r²SCAN ΔSCF gives the nearest metal to an H on metal at an O vacancy holding two H (charge +2) in amorphous Ga-Zn-O with Ga:Zn = 1:2 (remark: not checked against measurements; a learned potential made the glass) a scatter (1σ) of the core-level Ga 2p binding-energy shift (over 4 sites where that is Ga) of 0.45 eV.